Calculated properties

Calculations on GaAlAu2Ge2Se8 [C2] with SCAN0 (remark: doubtful: it includes the strain energy of another functional's geometry) yield a ΔH_mix relative to AuGaGeSe4 (I-4) and AuAlGeSe4 (I-4) of 0.094 meV per atom.